calcium hafnium nitride (CaHfN2) (Pmmn)
functional: DD-r²SCANH
theoretical band gap: 3.2 eV

AlGeTaO6 (P42nm), +2% uniaxial strain along [001]
functional: PBEsol
theoretical band gap: 1.8 eV

ScAsO3 (R3m)
functional: HSE06
theoretical band gap: 5.7 eV

MgRh5P (P4/mmm)
functional: LAK
theoretical band gap: 0.0 eV